Relaxed structures from a DFT study of the aqueous cleavage of the Ge-Si bond of GeH2F-SiH3 (a cluster model of SiGe) by OH⁻; 3 further explicit waters

They can include metastable forms and fragments. Learned potentials proposed many of the starting structures.

The reactants' complex (1 F, 1 Ge, 12 H, 4 O and 1 Si atoms, charge -1, singlet), relaxed in B3LYP-D4 in a continuum of water:
19
pbc="F F F"
F -1.96 -0.794 1.086
Ge -0.937 -1.865 2.166
Si 1.331 -1.489 1.491
O -1.019 -0.676 -1.677
O 0.649 1.313 -1.253
O 0.763 2.898 -3.307
O -0.847 1.898 0.828
H -1.515 -3.258 1.872
H -1.324 -1.365 3.567
H 2.188 -2.352 2.343
H 1.493 -1.864 0.067
H 1.681 -0.065 1.698
H -1.434 -0.796 -0.808
H 1.525 0.997 -0.991
H -0.349 0.069 -1.526
H 0.736 2.26 -2.511
H 0.583 2.342 -4.079
H -1.318 1.064 0.993
H -0.243 1.685 0.044

The products' complex (1 F, 1 Ge, 12 H, 4 O and 1 Si atoms, charge -1, singlet), relaxed in B3LYP-D4 in a continuum of water:
19
pbc="F F F"
F 0.068 3.018 -0.814
Ge 0.05 1.071 -1.194
Si -2.832 0.018 1.541
O 0.297 0.856 0.617
O 2.665 -0.437 1.247
O 2.411 -2.113 -1.002
O 0.122 -0.843 -1.455
H 1.296 1.265 -2.069
H -1.404 1.223 -1.669
H -4.223 -0.334 1.929
H -1.962 -0.09 2.737
H -2.375 -0.924 0.492
H 0.247 1.734 1.027
H 1.83 0.057 1.074
H 2.707 -1.064 0.492
H 2.993 -1.904 -1.747
H 1.546 -1.647 -1.207
H -2.817 1.406 1.022
H -0.619 -1.29 -1.018

An intermediate (1 F, 1 Ge, 12 H, 4 O and 1 Si atoms, charge -1, singlet), relaxed in B3LYP-D4 in a continuum of water:
19
pbc="F F F"
F 1.141 -2.215 0.661
Ge -0.017 -1.208 -0.922
Si -1.539 -0.981 0.9
O -0.806 2.259 -1.175
O 2.183 -0.193 1.877
O -0.934 -0.172 -2.291
O 0.913 2.202 1.076
H 0.026 -2.561 -1.657
H 1.242 -0.342 -1.048
H -1.973 -2.328 1.36
H -2.76 -0.223 0.511
H -0.912 -0.279 2.048
H -0.417 2.866 -1.821
H 1.813 -1.002 1.416
H 3.113 -0.155 1.611
H -0.893 1.387 -1.656
H -1.845 -0.477 -2.425
H 0.352 2.101 0.276
H 1.31 1.321 1.258

An intermediate (1 F, 1 Ge, 12 H, 4 O and 1 Si atoms, charge -1, singlet), relaxed in B3LYP-D4 in a continuum of water:
19
pbc="F F F"
F 1.359 -2.178 0.249
Ge 2.354 -0.664 0.263
Si -0.42 1.734 -2.127
O -0.544 0.446 2.709
O -1.116 -1.478 -0.996
O -2.582 -0.955 1.361
O 1.161 0.627 0.563
H 2.951 -0.601 -1.14
H 3.24 -0.793 1.496
H -0.738 3.179 -1.763
H 0.541 2.015 -3.276
H -1.663 1.458 -2.964
H -0.108 -0.111 3.371
H -0.839 -0.561 -1.235
H -0.307 -1.865 -0.611
H -1.905 -0.47 1.883
H 0.104 0.508 1.965
H -2.119 -1.163 0.519
H 0.63 0.87 -0.267

An intermediate (1 F, 1 Ge, 12 H, 4 O and 1 Si atoms, charge -1, singlet), relaxed in B3LYP-D4 in a continuum of water:
19
pbc="F F F"
F -2.268 1.56 -2.523
Ge -0.809 0.582 -1.945
Si -0.518 -2.559 1.221
O -0.078 2.185 1.341
O 1.035 -0.613 -1.151
O 2.318 1.262 0.376
O -1.443 0.422 -0.254
H 0.233 1.676 -2.152
H -0.992 -0.643 -2.833
H 0.642 -3.022 2.097
H -1.547 -2.402 2.337
H -0.964 -3.936 0.74
H -0.643 1.56 0.82
H 0.65 -1.236 -0.475
H 1.569 0.032 -0.616
H 2.704 1.964 -0.17
H -0.231 1.949 2.269
H -1.157 -0.441 0.148
H 1.501 1.662 0.769
